First-principles data

HSE06 gives orthorhombic BaSn$_2$O$_5$ [Cmce, no. 64] a calculated E$_g$ (direct) of 3.33 eV, a theoretical density of 6.49 g/cc and an energy above the lowest-energy combination of other phases of 106 meV/atom.

HSE06+D3 predicts that rhombohedral WMo$_2$Se$_2$S$_4$ [R3m, no. 160] has a calculated E$_g$ (direct) of 1.21 eV, a calculated band gap including spin-orbit coupling of 0.94 eV, a theoretical density of 7.02 g/cc and an energy above the lowest-energy combination of other phases of 35 meV/atom.

HSEsol predicts that tetragonal LiBiSe$_2$ [P4$_1$2$_1$2, no. 92] has a calculated E$_g$ (direct) of 0.88 eV, a theoretical density of 6.56 g/cc and an energy above the lowest-energy combination of other phases of 22 meV/atom.

HSE06 predicts that triclinic KGeNbO$_5$ [P$\bar{1}$, no. 2] has a calculated E$_g$ (direct) of 4.79 eV and a calculated band gap including spin-orbit coupling of 4.75 eV.